* AlSr3O4F (I4/mcm): DFT-r2SCAN (remark: doubtful) orientationally averaged effective hole mass (harmonic average) 1.882 mₑ
* LaH2I (R-3m): rev-vdW-DF2 (remark: doubtful: two programs disagree under rev-vdW-DF2) orientationally averaged effective hole mass (harmonic average) 1.759 mₑ
* C18H12N2S2 (P-1): SCC-DFTB+LJ (tight binding) orientationally averaged effective hole mass (harmonic average) 3.301 mₑ
* HfIn2Br2I4 (C2/m): DFT-PBEsol orientationally averaged effective hole mass (harmonic average) 0.594 mₑ
* ruthenium(VIII) oxide (C2/c), under 3 GPa pressure: HSE06+D3 (remark: doubtful) orientationally averaged effective hole mass (harmonic average) 2.176 mₑ
* CFN (I4mm): TASK (remark: doubtful) orientationally averaged effective hole mass (harmonic average) 4.574 mₑ
* MnLi2SiSe4 (I-4): DFT-r2SCAN orientationally averaged effective hole mass (harmonic average) 1.245 mₑ, maximum atom-resolved spin moment 4.373 μB
* CO2 (Pbcn), at 1.5 GPa: DFT (LDA) orientationally averaged effective hole mass (harmonic average) 2.181 mₑ